Computed values

Calculations on the reaction Ni* + 2 CO(g) → Ni(CO)2(g) at the added Ni atom (originally bonded to 3 Ni) on Ni(111) + adatom (simulation cell with a 1.30 nm² cross-section parallel to the surface) with rev-vdW-DF2//r²SCAN+rVV10 (remark: not checked against measurements) yield an overall reaction energy per removed atom of -1.09 eV.